formula & symmetry & case & functional & result \\
\hline
rutile GeO2 & P42/mnm & N on O's site next to a vacancy of O, charge +4, C1 but nearly Cs symmetry & RPBE at r2SCAN's lattice & N–O bond length at the defect 1.324 Å \\
bare Cu(100) & - & N atom (bonded to O, and to 4 Cu of the surface) of intact adsorbed NO, coverage 0.99 per nm² & r2SCAN+rVV10 & d_N-O 1.23 Å; shortest N–Cu bond length to the surface 2.06 Å; length of the longest bond from nitrogen to surface copper 2.07 Å; vertical offset Δz from the highest non-H atom of the pre-adsorption surface 1.1 Å \\